Calculated properties

We ran PET-OMat-S (machine-learned potential) on tetragonal AgHg2GaS4 (I-42m) and found that its K0 is 54 GPa.